{"formula": "the reaction Ir(C2H4)2Cp(g) + 23/2 H2(g) → Ir(s) + 9 CH4(g)", "xc": "ωB97M(2) with measured sublimation enthalpies", "remark": "the same calculation in ωB97M-V missed its lab check", "ΔH_298K for the reaction [eV]": -9.01}